Simulation summary

[EAM (force field)] FeCoPd4 intermetallic (space group P4/mmm), (110) slab, slab thickness = 7.6 Å: surface energy = 1.7 J/m²
[LDA] Zr2Ti2BiSb (space group I4mm), (100) surface, 4.0 Å film: computed bandgap energy = 0.0 eV
[r2SCAN+D3(BJ)] Pd7Al3 intermetallic (space group C2/m), (110) slab, slab thickness = 7.7 Å: work function φ = 4.5 eV
[HSE12s] calcium manganese iron germanide (CaMnFeGe2) (space group I-4m2), (100) slab, slab thickness = 5.8 Å: computed bandgap energy = 0.0 eV
[PET-MAD-S 1.6 (machine-learned potential)] Nb3Au2 intermetallic (space group I4/mmm), Lu on the Nb site (Lu_Nb) (next to 5 Au and 9 Nb), 1/15 substitution: substitution energy = -0.7 eV
[HSE06] Cu3As2O8 (space group P-1), Si on the As site (Si_As), 1/4 substitution (remark: not the ground state; doubtful): computed largest energy gap near the Fermi level = 1.724 eV
[r2SCAN] calcium iridium phosphide (CaIrP) (space group P213), (001) slab, slab thickness = 12.3 Å: work function φ = 3.9 eV
[r2SCAN-L] SrCo6S8 (space group R-3), neutral S vacancy (4-fold site), 30-atom cell, from the pure elements (remark: doubtful: it includes the strain energy of another functional's geometry): ΔEf = 2.4 eV